Calculated properties

PET-OMAD-S (machine-learned potential) run on CdSn3S2Se2 (space group R-3m), (0001) plane strained biaxially by +1% finished: cell volume per atom = 24 A^3/atom
PBE run on Na4SiGeO6 (space group Cm) finished: lattice constant a = 6.250 Å, unit-cell parameter b = 10.81 Å, cell length c = 4.951 Å, theoretical density = 2.865 g/cm³, average nearest-neighbor distance = 1.899 Å, β (conventional cell) = 90.11 °
r2SCAN run on La2ScAlO6 (space group C2/m), (100) plane strained biaxially by -1.5% finished: conduction-band effective mass = 0.90 m_e
r2SCAN run on hexagonal Na3Sb (space group P63/mmc) finished: lattice constant a = 5.319 Å, cell length c = 9.476 Å, theoretical density = 2.728 g/cm³, average nearest-neighbor distance = 3.111 Å [observed: a = 5.366 Å (Na3As type), density 2.69 g/cm³ (Na3As type, X-ray density)]
SCAN run on PbSi2Ge3 (space group I-4m2) (remark: doubtful) finished: near-Fermi-level density of states (DOS, window half-width ≈ 0.2 eV) = 0.059 states/eV per atom
r2SCAN run on LaIrGe (space group I41md), -0.8% axial strain in the [001] direction finished: lattice constant a = 4.395 Å, cell length c = 14.09 Å, theoretical density = 9.851 g/cm³, average nearest-neighbor distance = 2.660 Å, shortest bond length from Ir to its first coordination sphere = 2.445 Å, maximum distance from Ir to its first-shell neighbors = 2.452 Å
PBEsol run on FePtNi6 (space group Pmm2), +1.5% biaxial strain in the (001) plane, other dimensions held finished: magnetic moment = 0.9 Bohr magnetons per atom
r2SCAN run on Pb2ZrSnO6 (space group Pmm2), cell parameters taken from Pb2ZrTiO6 finished: calculated energy band gap = 2.8 eV